Calculated properties

HSE06 run on bixbyite In2O3 (space group Ia-3), Mo on In's site next to N on O's site, charge +1, spin 1/2, on the In site with 6 O at a mean 2.19 Å, about C1 symmetry, nucleus: In with 6 O at 2.12 to 2.27 Å, 3.37 Å from the atom with the most spin (remark: the isotropic part lacks core polarization) finished: isotropic ¹¹⁵In hyperfine coupling a = 183 MHz, axial ¹¹⁵In hyperfine coupling b (A∥ = a + 2b) = 4.13 MHz
HSE06 run on IGZO (space group P2/m), Zn_Ga-W_In, Ga and Zn ordered in rows, charge +1, spin 1/2, on the In site with 6 O at a mean 2.19 Å, about C1 symmetry, nucleus: In with 6 O at 2.14 to 2.31 Å, 3.34 Å from the atom with the most spin, mean of 2 alike (remark: the isotropic part lacks core polarization) finished: isotropic ¹¹⁵In hyperfine coupling a = 338 MHz, axial ¹¹⁵In hyperfine coupling b (A∥ = a + 2b) = 5.09 MHz